Calculations on La$_{4}$N$_{2}$Te$_{2}$S (C2/m) with r2SCAN+rVV10 yield an electron density of states mass of 1.3 m_e, an effective density of conduction states at 300 K of 3.8e+19 per cm³, a distance to the next conduction band of 1.22 eV, a hole mass of 0.65 m_e, a hole density of states mass of 1.1 m_e and an effective density of valence states at 300 K of 2.8e+19 per cm³.
Calculations on CsAgPb2Cl6 (P1) with r2SCAN+rVV10 yield an electron density of states mass of 1.5 m_e, an effective density of conduction states at 300 K of 4.7e+19 per cm³, a distance to the next conduction band of 0.11 eV, a hole mass of 0.80 m_e, a hole density of states mass of 0.76 m_e and an effective density of valence states at 300 K of 1.7e+19 per cm³.
Calculations on C$_{26}$H$_{30}$N$_{12}$O$_{8}$ (P$\bar{1}$) with r2SCAN+rVV10 yield an electron density of states mass of 3.6 m_e, an effective density of conduction states at 300 K of 1.7e+20 per cm³, a distance to the next conduction band of 0.00 eV, a hole mass of 16 m_e, a hole density of states mass of 8.7 m_e and an effective density of valence states at 300 K of 6.4e+20 per cm³.
With r2SCAN, we obtain for CaMgNbO$_{4}$F (C2/c) an electron density of states mass of 0.75 m_e, an effective density of conduction states at 300 K of 1.6e+19 per cm³, a distance to the next conduction band of 0.32 eV, a hole mass of 5.5 m_e, a hole density of states mass of 12 m_e and an effective density of valence states at 300 K of 9.9e+20 per cm³.